- cubic zirconium carbide (ZrC12) [Fm-3m]: r²SCAN+rVV10+SOC computed band gap 0.00 eV